{"compound": "bare Cu(110)", "system": "ordered monolayer of the carboxylic acid C9H18O2 (R-COOH → RCOO* + ½ H2, R = octyl)", "method": "rev-vdW-DF2", "remark": "not checked against measurements; a thicker slab binds a little more weakly; a small difference, which magnifies errors", "reaction energy ΔE_r per molecule inserted into the monolayer (from 3.72 to 4.46 molecules/nm², negative if downhill) [eV]": -1.8, "reaction energy ΔE_r per molecule inserted into the monolayer (from 4.46 to 5.58 molecules/nm², negative if downhill) [eV]": -1.5}
{"compound": "clean Pd(111)", "system": "ordered monolayer of the phosphonic acid C10H6F17O3P (R-PO(OH)2 → RPO3H* + ½ H2, R = 1H,1H,2H,2H-perfluorodecyl)", "method": "r²SCAN+rVV10 on rev-vdW-DF2 geometries", "remark": "not checked against measurements; r2SCAN+rVV10's magnetism here may be an artefact; a small difference, which magnifies errors; at one density or more, without spin, though the layer may be magnetic", "reaction energy ΔE_r per molecule inserted into the monolayer (from 2.54 to 3.05 molecules/nm², negative if downhill) [eV]": -2.7}